HfO2: the (−111) surface of monoclinic HfO2 with 1 N, 1 O and 2 H added, structure c3f03e
functional: PBEsol
total energy change from the initial state: -4.10 eV

SiO2: α-quartz with 3 C and 1 H added, and 3 Si removed, in charge state +1, structure 1b95ac
functional: PBEsol
total energy change from the initial state: -0.08 eV

Si: the Si(001) surface with 1 N and 1 H added, and 3 Si removed, structure 13a755
functional: PBEsol
total energy change from the initial state: -1.37 eV

Al2O3: α-Al2O3 with 1 C and 1 H added, and 1 Al and 2 O removed, in charge state +2, structure ec1aa0
functional: PBEsol
total energy change from the initial state: -1.53 eV

Ru: the Ru(0001) surface with 1 N, 1 O, 1 Ru and 1 H added, structure 444357
functional: PBEsol
total energy change from the initial state: -0.01 eV

ZrO2: monoclinic ZrO2 with 1 N, 1 Ti and 1 H added, and 1 Zr removed, in charge state −2, structure c2516b
functional: r2SCAN
total energy change from the initial state: -3.38 eV

AlN: AlN with 2 B and 1 Si added, and 2 Al removed, in charge state +2, structure 5457f5
functional: r2SCAN
total energy change from the initial state: -0.55 eV

WS2: monolayer WS2 with 1 Au, 1 P and 1 W added, and 2 S removed, structure ec9161
functional: PBEsol
total energy change from the initial state: -0.74 eV

SiC: 4H-SiC with 2 Cl and 1 H added, in charge state +2, structure 2cd010
functional: r2SCAN
total energy change from the initial state: -2.30 eV

GaN: the GaN(10−10) surface with 2 N and 4 H added, structure 8ad14e
functional: PBEsol
total energy change from the initial state: -0.57 eV

BN: monolayer hexagonal BN with 1 O added, and 2 B and 1 N removed, structure a2e018
functional: PBEsol
total energy change from the initial state: -1.74 eV

Ge: germanium with 1 B, 1 Sn and 2 H added, and 3 Ge removed, in charge state −1, structure 0f107a
functional: PBEsol
total energy change from the initial state: -0.79 eV

In2O3: In2O3 with 4 O added, in charge state −2, structure 77bf04
functional: PBEsol
total energy change from the initial state: 0.21 eV

InSe: monolayer InSe with 2 O and 1 H added, and 1 In and 1 Se removed, structure 5daa6f
functional: PBEsol
total energy change from the initial state: -2.90 eV

Cu: the Cu(111) surface with 3 O and 3 H added, structure d007ba
functional: PBEsol
total energy change from the initial state: -0.15 eV

MoS2: monolayer MoS2 with 1 Cl and 1 H added, and 1 S removed, structure 8ea67e
functional: PBEsol
total energy change from the initial state: -1.25 eV